DFT results

gaseous MoO2(NH2)(iPr-amd), name: amido(N,N'-diisopropylacetamidinato)dioxomolybdenum by ωB97X-D3(BJ) => distance from central Mo to ligand O 1.678 angstrom, smallest molybdenum–nitrogen internuclear separation (central atom to ligand) 1.953 angstrom, longest Mo–N distance from the central atom to a ligand 2.176 angstrom, smallest nitrogen–molybdenum–nitrogen angle 60 deg, maximum N-Mo-N angle 150 deg, smallest N–Mo–O bond angle 92 deg
reactant complex of the gas-phase ligand exchange MoO2(acac)2 + Zn(C2H5)2 → MoO2(C2H5)(acac) + Zn(C2H5)(acac), singlet; acac: acetylacetonate by ωB97X-D3(BJ) => r_Mo–O (bond cleaved in the reaction) 1.99 angstrom, Mayer bond order of the Mo–O bond broken in the reaction 0.94, r_Zn–C (bond cleaved in the reaction) 1.97 angstrom, Mayer bond order of the Zn–C bond broken in the reaction 0.97, Mo–C distance (bond formed in the reaction) 4.19 angstrom, bond order (Mayer) of the Mo–C bond formed on going from reactants to products 0.00